Simulation summary

formula; space group; system; theory; formation energy E_f [eV]
Zn4SSe3; P3m1; neutral Zn-on-S antisite, 32-atom cell, from the pure elements; DFT-r2SCAN; 4.8